First-principles data

Within PBE+U, orthorhombic Rh₂Bi₂Mn₂O₉ (Pbam, orthorhombic) is found to have a formation energy per atom of -1.41 eV atom⁻¹. Within rev-vdW-DF2, trigonal Ge₂ScGaTe₅ (P3m1, trigonal) is found to have a formation energy per atom of -0.43 eV atom⁻¹. hexagonal Al₂Sn₂AgPd (P6̄m2, hexagonal) was studied in DFT-r2SCAN (remark: doubtful: it includes the strain energy of another functional's geometry), where its formation energy per atom equals 0.00 eV atom⁻¹. Mg2LuTaO6 (P4/mmm) was studied in DFT-r2SCAN, where its formation energy per atom equals -2.55 eV atom⁻¹. Within DFT-PBEsol, NiNbSi2 (Pmmm) is found to have a formation energy per atom of -0.44 eV atom⁻¹. orthorhombic Al₄CuEu (Cmcm, orthorhombic) was studied in PBE+U, where its formation energy per atom equals -0.27 eV atom⁻¹. Within DFT-PBE, tetragonal ZnMg₄O₅ (I4/m, tetragonal) is found to have a formation energy per atom of -2.45 eV atom⁻¹. Within PET-MAD-S 1.6 (machine-learned potential), Na2GaBC2 (P-6m2) is found to have a formation energy per atom of 0.32 eV atom⁻¹. monoclinic AlCd₂Ru (Pm, monoclinic) was studied in DFT-PBEsol, where its formation energy per atom equals 0.09 eV atom⁻¹. An isolated sheet of TiZrWS₆ was studied in DFT-r2SCAN (remark: doubtful: it includes the strain energy of another functional's geometry), where its formation energy per atom equals -1.20 eV atom⁻¹. Within PET-MAD-S 1.6 (machine-learned potential), tetragonal GeSn₃ (P4̄m2, tetragonal) is found to have a formation energy per atom of 0.03 eV atom⁻¹. Within DFT-PBE, rhombohedral Sn₂Ag₂C₃ (R3m, rhombohedral) (remark: doubtful: it includes the strain energy of another functional's geometry) is found to have a formation energy per atom of 1.23 eV atom⁻¹. Within DFT (LDA), rhombohedral MgSiN₂ (R3m, rhombohedral) is found to have a formation energy per atom of -1.12 eV atom⁻¹. Within MACE-MPA-0+D3(BJ) (machine-learned potential), trigonal ZnHgSe₂ (P3m1, trigonal) is found to have a formation energy per atom of -0.41 eV atom⁻¹. Within MACE-MPA-0 (machine-learned potential), cubic Os₂RbSe₆ (Fd3̄m, cubic) is found to have a formation energy per atom of -0.12 eV atom⁻¹. Within DFT-PBEsol, HfGe2WO8 (Cmm2) is found to have a formation energy per atom of -2.19 eV atom⁻¹.